Computed values

[r2SCAN meta-GGA] MgRu2Al2 (P4/mbm), 99Ru Mössbauer spectrum: Ru Mössbauer isomer shift with respect to ruthenium metal = -0.54 mm/s, electric quadrupole interaction parameter eQV_zz for ruthenium = -0.54 mm/s, Vzz at the Ru nucleus = -6.92 ×10²¹ V/m², asymmetry parameter η of the Ru EFG tensor = 0.01
[r2SCAN meta-GGA] Ce3Ru2Au2Si4 (Immm), 99Ru Mössbauer spectrum: Ru Mössbauer isomer shift with respect to ruthenium metal = -0.25 mm/s, electric quadrupole interaction parameter eQV_zz for ruthenium = 0.55 mm/s, Vzz at the Ru nucleus = 7.16 ×10²¹ V/m², asymmetry parameter η of the Ru EFG tensor = 0.11
[r2SCAN meta-GGA] Ba3Ru2TaO9 (#194), Ru-99 Mossbauer data: Ru Mössbauer isomer shift with respect to ruthenium metal = -0.41 mm/s, electric quadrupole interaction parameter eQV_zz for ruthenium = 1.16 mm/s, Vzz at the Ru nucleus = 14.9 ×10²¹ V/m², asymmetry parameter η of the Ru EFG tensor = 0.00
[r2SCAN meta-GGA] YRuAl5 (#123), Ru-99 Mossbauer data: Ru Mössbauer isomer shift with respect to ruthenium metal = -0.17 mm/s, electric quadrupole interaction parameter eQV_zz for ruthenium = -0.04 mm/s, Vzz at the Ru nucleus = -0.50 ×10²¹ V/m², asymmetry parameter η of the Ru EFG tensor = 0.00
[r2SCAN meta-GGA] V2RuPd6 (C2/m), 99Ru Mössbauer spectrum: Ru Mössbauer isomer shift with respect to ruthenium metal = -0.11 mm/s, electric quadrupole interaction parameter eQV_zz for ruthenium = -0.35 mm/s, Vzz at the Ru nucleus = -4.53 ×10²¹ V/m², asymmetry parameter η of the Ru EFG tensor = 0.01
[r2SCAN meta-GGA] C15 Laves phase GdRu2 (#227), Ru-99 Mossbauer data: Ru Mössbauer isomer shift with respect to ruthenium metal = 0.13 mm/s, electric quadrupole interaction parameter eQV_zz for ruthenium = -0.42 mm/s, Vzz at the Ru nucleus = -5.46 ×10²¹ V/m², asymmetry parameter η of the Ru EFG tensor = 0.00
[r2SCAN meta-GGA] LaCoRuGa2 (#119), Ru-99 Mossbauer data: Ru Mössbauer isomer shift with respect to ruthenium metal = -0.29 mm/s, electric quadrupole interaction parameter eQV_zz for ruthenium = 0.60 mm/s, Vzz at the Ru nucleus = 7.74 ×10²¹ V/m², asymmetry parameter η of the Ru EFG tensor = 0.00
[r2SCAN meta-GGA] Ca2RuGe2 (C2/m), 99Ru Mössbauer spectrum: Ru Mössbauer isomer shift with respect to ruthenium metal = -0.41 mm/s, electric quadrupole interaction parameter eQV_zz for ruthenium = -0.25 mm/s, Vzz at the Ru nucleus = -3.17 ×10²¹ V/m², asymmetry parameter η of the Ru EFG tensor = 0.40
[r2SCAN meta-GGA] CaRu2GaP (#107), Ru-99 Mossbauer data: Ru Mössbauer isomer shift with respect to ruthenium metal = -0.42 mm/s, electric quadrupole interaction parameter eQV_zz for ruthenium = 0.69 mm/s, Vzz at the Ru nucleus = 8.88 ×10²¹ V/m², asymmetry parameter η of the Ru EFG tensor = 0.22
[r2SCAN meta-GGA] NbMnRuZn (#216), Ru-99 Mossbauer data: Ru Mössbauer isomer shift with respect to ruthenium metal = -0.15 mm/s, electric quadrupole interaction parameter eQV_zz for ruthenium = -0.09 mm/s, Vzz at the Ru nucleus = -1.10 ×10²¹ V/m², asymmetry parameter η of the Ru EFG tensor = 0.00
[r2SCAN meta-GGA] BiMgRuO6 (#163), Ru-99 Mossbauer data: Ru Mössbauer isomer shift with respect to ruthenium metal = 0.13 mm/s, electric quadrupole interaction parameter eQV_zz for ruthenium = 0.06 mm/s, Vzz at the Ru nucleus = 0.76 ×10²¹ V/m², asymmetry parameter η of the Ru EFG tensor = 0.41
[r2SCAN meta-GGA] ScMg2Ru (#71), Ru-99 Mossbauer data: Ru Mössbauer isomer shift with respect to ruthenium metal = -0.28 mm/s, electric quadrupole interaction parameter eQV_zz for ruthenium = 0.81 mm/s, Vzz at the Ru nucleus = 10.5 ×10²¹ V/m², asymmetry parameter η of the Ru EFG tensor = 0.14
[r2SCAN meta-GGA] Ba2RuPdGa6 (#166), Ru-99 Mossbauer data: Ru Mössbauer isomer shift with respect to ruthenium metal = -0.35 mm/s, electric quadrupole interaction parameter eQV_zz for ruthenium = 0.00 mm/s, Vzz at the Ru nucleus = -0.034 ×10²¹ V/m², asymmetry parameter η of the Ru EFG tensor = 0.00
[r2SCAN+rVV10] TlRuBrCl6 (P1), 99Ru Mössbauer spectrum: Ru Mössbauer isomer shift with respect to ruthenium metal = -0.36 mm/s, electric quadrupole interaction parameter eQV_zz for ruthenium = 1.01 mm/s, Vzz at the Ru nucleus = 13.0 ×10²¹ V/m², asymmetry parameter η of the Ru EFG tensor = 0.21
[r2SCAN meta-GGA] Ag3Cd2RuO6 (#12), Ru-99 Mossbauer data: Ru Mössbauer isomer shift with respect to ruthenium metal = 0.04 mm/s, electric quadrupole interaction parameter eQV_zz for ruthenium = 0.21 mm/s, Vzz at the Ru nucleus = 2.76 ×10²¹ V/m², asymmetry parameter η of the Ru EFG tensor = 0.01
[r2SCAN meta-GGA] BiGaRuO6 (#102), Ru-99 Mossbauer data: Ru Mössbauer isomer shift with respect to ruthenium metal = -0.13 mm/s, electric quadrupole interaction parameter eQV_zz for ruthenium = 1.04 mm/s, Vzz at the Ru nucleus = 13.4 ×10²¹ V/m², asymmetry parameter η of the Ru EFG tensor = 0.03